Calculated properties

With DFT-r2SCAN, we obtain for potassium rhenium fluoride (K$_3$ReF$_8$) (P6$_3$mc, no. 186) a ⟨μ$_{spin}$(Re)⟩ including induced moments of 2 Bohr magnetons.

With DFT-r2SCAN, we obtain for CrRuZn intermetallic (I4mm, no. 107) a ⟨μ$_{spin}$(Cr)⟩ including induced moments of 2.27 Bohr magnetons.

Calculations on manganese tin sulfide (Mn$_2$SnS$_4$) (Cmmm, no. 65) with DFT-r2SCAN yield a ⟨μ$_{spin}$(Mn)⟩ including induced moments of 4.84 Bohr magnetons.

Calculations on manganese fluoride (MnF$_4$) (P2$_1$/c, no. 14) with r²SCAN+U+rVV10 yield a ⟨μ$_{spin}$(Mn)⟩ including induced moments of 3 Bohr magnetons.

Calculations on KTl2WF6 (P21/c) with r²SCAN+U yield a ⟨μ$_{spin}$(W)⟩ including induced moments of 3 Bohr magnetons.

With r²SCAN+U, we obtain for NaMnAsO4 (Pnma) a ⟨μ$_{spin}$(Mn)⟩ including induced moments of 5 Bohr magnetons.

Calculations on C5H4MnN2O5 (P21) with r²SCAN+rVV10 yield a ⟨μ$_{spin}$(Mn)⟩ including induced moments of 5 Bohr magnetons.

With DFT-r2SCAN, we obtain for AgBi2RuO6 (R3) a ⟨μ$_{spin}$(Ru)⟩ including induced moments of 2.77 Bohr magnetons.

Calculations on CsRu(SO4)2 (C2/m) with DFT-r2SCAN yield a ⟨μ$_{spin}$(Ru)⟩ including induced moments of 1 Bohr magnetons.

With r²SCAN+U, we obtain for calcium zirconium tungsten oxide (Ca$_2$ZrWO$_6$) (P2$_1$/c, no. 14) a ⟨μ$_{spin}$(W)⟩ including induced moments of 2 Bohr magnetons.

Calculations on BiMnS2Cl (Pnma) with DFT-r2SCAN yield a ⟨μ$_{spin}$(Mn)⟩ including induced moments of 4.94 Bohr magnetons.

Calculations on lithium barium vanadium fluoride (LiBaVF$_6$) (C2, no. 5) with r²SCAN+U yield a ⟨μ$_{spin}$(V)⟩ including induced moments of 2 Bohr magnetons.

With r²SCAN+U, we obtain for potassium manganese chloride (K$_2$MnCl$_6$) (Fm$\bar{3}$m, no. 225) a ⟨μ$_{spin}$(Mn)⟩ including induced moments of 3 Bohr magnetons.

Calculations on radium manganese phosphide (RaMn$_2$P$_2$) (I4/mmm, no. 139) with DFT-r2SCAN yield a ⟨μ$_{spin}$(Mn)⟩ including induced moments of 4.35 Bohr magnetons.

With r²SCAN+U+rVV10, we obtain for cesium silver cobalt chloride (CsAgCo$_2$Cl$_6$) (C2/c, no. 15) a ⟨μ$_{spin}$(Co)⟩ including induced moments of 3 Bohr magnetons.

With r²SCAN+U, we obtain for samarium cobalt manganese oxide (Sm$_2$CoMnO$_6$) (P2$_1$/c, no. 14) a ⟨μ$_{spin}$(Co)⟩ including induced moments of 3 Bohr magnetons and a ⟨μ$_{spin}$(Mn)⟩ including induced moments of 3 Bohr magnetons.

With DFT-r2SCAN, we obtain for yttrium silver fluoride (YAg$_2$F$_6$) (C2/m, no. 12) a ⟨μ$_{spin}$(Ag)⟩ including induced moments of 0.50 Bohr magnetons.

With DFT-r2SCAN, we obtain for cesium rubidium silver fluoride (Cs$_2$RbAgF$_6$) (Fm$\bar{3}$m, no. 225) a ⟨μ$_{spin}$(Ag)⟩ including induced moments of 2 Bohr magnetons.

With r²SCAN+U, we obtain for CaMnTeO$_6$ (P312, no. 149) a ⟨μ$_{spin}$(Mn)⟩ including induced moments of 3 Bohr magnetons.

Calculations on NaYMnWO6 (P21) with r²SCAN+U yield a ⟨μ$_{spin}$(Mn)⟩ including induced moments of 5 Bohr magnetons.

Calculations on sodium strontium iron fluoride (NaSrFeF$_6$) (P2$_1$2$_1$2$_1$, no. 19) with r²SCAN+U yield a ⟨μ$_{spin}$(Fe)⟩ including induced moments of 5 Bohr magnetons.

Calculations on Y$_2$Fe$_2$Si$_2$C (C2/m, no. 12) with DFT-r2SCAN (remark: With all its spins parallel, the crystal lies 48 meV per spin above this order in r2SCAN, which is far less than in the model. So its spins don't follow the model, and none of these values can be relied on) yield a ⟨μ$_{spin}$(Fe)⟩ including induced moments of 1.38 Bohr magnetons.

Calculations on Y2ScIn (P21/m) with DFT-r2SCAN yield a ⟨μ$_{spin}$(Sc)⟩ including induced moments of 0.34 Bohr magnetons.

Calculations on Pb₂MnWO₆ (Fm3̄m, cubic) with r²SCAN+U yield a ⟨μ$_{spin}$(Mn)⟩ including induced moments of 5 Bohr magnetons.

With DFT-r2SCAN, we obtain for molybdenum chromium nitride (MoCr$_3$N) (Pm$\bar{3}$m, no. 221) a ⟨μ$_{spin}$(Cr)⟩ including induced moments of 1.1 Bohr magnetons.

With r²SCAN+U, we obtain for francium manganese vanadium fluoride (FrMnVF$_6$) (Imma, no. 74) a ⟨μ$_{spin}$(Mn)⟩ including induced moments of 5 Bohr magnetons and a ⟨μ$_{spin}$(V)⟩ including induced moments of 2 Bohr magnetons.

With DFT-r2SCAN, we obtain for hexagonal CoO a ⟨μ$_{spin}$(Co)⟩ including induced moments of 2.83 Bohr magnetons.

Calculations on Ti$_2$PdIn intermetallic (P4/mmm, no. 123) with DFT-r2SCAN yield a ⟨μ$_{spin}$(Ti)⟩ including induced moments of 1.01 Bohr magnetons.

With DFT-r2SCAN, we obtain for NaIrF5 (C2/c) (remark: Some of its fitted couplings may be false, so none of these values can be relied on) a ⟨μ$_{spin}$(Ir)⟩ including induced moments of 1 Bohr magnetons.

Calculations on schafarzikite-type NiSb$_2$O$_4$ with r²SCAN+U yield a ⟨μ$_{spin}$(Ni)⟩ including induced moments of 2 Bohr magnetons.

Calculations on Cs$_2$WSCl$_5$ (I4mm, no. 107) with r²SCAN+U+rVV10 yield a ⟨μ$_{spin}$(W)⟩ including induced moments of 1 Bohr magnetons.

Calculations on Gd2CBr2 (P-3m1) with r²SCAN+rVV10 yield a ⟨μ$_{spin}$(Gd)⟩ including induced moments of 7 Bohr magnetons.